Simulation summary

scalar-relativistic PBE0 predicts that the Y–Pd pair (neutral atoms, isolated) (zero of energy at infinitely separated atoms, lowest electronic state obtained) (remark: not checked against measurements) has an interaction energy (0.7 Å apart) of 884.2 eV, an interaction energy (0.8 Å apart) of 530.2 eV, an interaction energy (0.9 Å apart) of 315.2 eV, an interaction energy (1 Å apart) of 189.7 eV, an interaction energy (1.1 Å apart) of 116.0 eV and an interaction energy (1.2 Å apart) of 71.50 eV. scalar-relativistic r²SCAN gives the H–Li pair (neutral atoms, isolated) (zero of energy at infinitely separated atoms, lowest electronic state obtained) (remark: not checked against measurements) an interaction energy (0.6 Å apart) of 11.80 eV, an interaction energy (0.7 Å apart) of 7.161 eV, an interaction energy (0.8 Å apart) of 3.945 eV, an interaction energy (0.9 Å apart) of 1.714 eV, an interaction energy (1 Å apart) of 0.179 eV and an interaction energy (1.1 Å apart) of -0.861 eV. scalar-relativistic ωB97M-V predicts that the Cd–I pair (neutral atoms, isolated) (zero of energy at infinitely separated atoms, lowest electronic state obtained) (remark: not checked against measurements) has an interaction energy (1.4 Å apart) of 51.92 eV, an interaction energy (1.5 Å apart) of 34.41 eV, an interaction energy (1.6 Å apart) of 22.74 eV, an interaction energy (1.8 Å apart) of 9.433 eV, an interaction energy (2 Å apart) of 3.183 eV and an interaction energy (2.2 Å apart) of 0.316 eV. scalar-relativistic CCSD(T) predicts that the Tc–Ba pair (neutral atoms, isolated) (zero of energy at infinitely separated atoms, lowest electronic state obtained) (remark: not checked against measurements; less sure, as one determinant describes the pair poorly) has an interaction energy (0.6 Å apart) of 1880.8 eV, an interaction energy (2 Å apart) of 1.109 eV and an interaction energy (2.2 Å apart) of -0.345 eV. scalar-relativistic r²SCAN predicts that the Pd–Re pair (neutral atoms, isolated) (zero of energy at infinitely separated atoms, lowest electronic state obtained) (remark: not checked against measurements; lacks spin-orbit coupling, which matters here) has an interaction energy (1.1 Å apart) of 148.0 eV, an interaction energy (1.2 Å apart) of 90.73 eV, an interaction energy (1.3 Å apart) of 55.42 eV, an interaction energy (1.4 Å apart) of 33.66 eV, an interaction energy (1.5 Å apart) of 20.33 eV and an interaction energy (1.6 Å apart) of 11.93 eV. scalar-relativistic Hartree-Fock gives the P–Au pair (neutral atoms, isolated) (zero of energy at infinitely separated atoms, lowest electronic state obtained) (remark: not checked against measurements) an interaction energy (0.25 Å apart) of 10957.2 eV, an interaction energy (0.3 Å apart) of 7015.7 eV, an interaction energy (0.35 Å apart) of 4719.7 eV, an interaction energy (0.4 Å apart) of 3283.8 eV, an interaction energy (0.45 Å apart) of 2330.2 eV and an interaction energy (0.5 Å apart) of 1685.6 eV. scalar-relativistic ωB97M-V predicts that the Al–Ru pair (neutral atoms, isolated) (zero of energy at infinitely separated atoms, lowest electronic state obtained) (remark: not checked against measurements) has an interaction energy (1.1 Å apart) of 59.17 eV, an interaction energy (1.2 Å apart) of 36.78 eV, an interaction energy (1.3 Å apart) of 22.68 eV, an interaction energy (1.4 Å apart) of 13.36 eV, an interaction energy (1.5 Å apart) of 7.243 eV and an interaction energy (1.6 Å apart) of 3.319 eV. scalar-relativistic r²SCAN predicts that an isolated pair of neutral Rb and Hg atoms (lowest electronic state found, relative to the separate atoms) (remark: not checked against measurements) has an interaction energy (1.4 Å apart) of 50.84 eV, an interaction energy (1.5 Å apart) of 35.22 eV, an interaction energy (1.6 Å apart) of 24.73 eV, an interaction energy (1.8 Å apart) of 12.71 eV, an interaction energy (2 Å apart) of 6.858 eV and an interaction energy (2.2 Å apart) of 3.836 eV. scalar-relativistic MP2 predicts that the Kr–I pair (neutral atoms, isolated) (zero of energy at infinitely separated atoms, lowest electronic state obtained) (remark: not checked against measurements) has an interaction energy (0.9 Å apart) of 374.5 eV, an interaction energy (1 Å apart) of 247.4 eV, an interaction energy (1.1 Å apart) of 169.2 eV, an interaction energy (1.2 Å apart) of 117.6 eV, an interaction energy (1.3 Å apart) of 82.22 eV and an interaction energy (1.4 Å apart) of 57.66 eV. scalar-relativistic LDA gives an isolated pair of neutral Na and Zn atoms (lowest electronic state found, relative to the separate atoms) (remark: not checked against measurements) an interaction energy (0.15 Å apart) of 11027.7 eV, an interaction energy (0.2 Å apart) of 6313.3 eV, an interaction energy (0.25 Å apart) of 4031.3 eV, an interaction energy (0.3 Å apart) of 2647.7 eV, an interaction energy (0.35 Å apart) of 1783.0 eV and an interaction energy (0.4 Å apart) of 1240.2 eV. scalar-relativistic CCSD(T) predicts that an isolated pair of neutral Ar and Ni atoms (lowest electronic state found, relative to the separate atoms) (remark: not checked against measurements) has an interaction energy (1.1 Å apart) of 40.64 eV, an interaction energy (1.2 Å apart) of 26.04 eV, an interaction energy (1.3 Å apart) of 16.46 eV, an interaction energy (1.4 Å apart) of 10.25 eV, an interaction energy (1.5 Å apart) of 6.322 eV and an interaction energy (1.6 Å apart) of 3.939 eV. scalar-relativistic Hartree-Fock predicts that the Mo–Hg pair (neutral atoms, isolated) (zero of energy at infinitely separated atoms, lowest electronic state obtained) (remark: not checked against measurements) has an interaction energy (2.6 Å apart) of 0.760 eV and an interaction energy (2.8 Å apart) of 0.367 eV.